* Sn3Si2GeO12 in P2: r²SCAN (remark: doubtful: the cell and its end members may not have kept one structure) formation energy referenced to the P2 phases of SnSiO₄ and SnGeO₄ -6.401 meV/atom